First-principles data

Within HSE06 on r2SCAN geometries, an In atom (bonded to 6 O; 2.82 Å from the defect) at interstitial H (charge +1; as a hydroxyl; nearest metals In at 2.6 Å, In at 2.7 Å, In at 2.8 Å, In at 2.9 Å and In at 2.9 Å) in non-crystalline In₂O₃ (remark: such values missed their lab check, which had only other elements; a learned potential made the glass) is found to have a C_Q (e²qQ/h) of ¹¹⁵In of 198 MHz.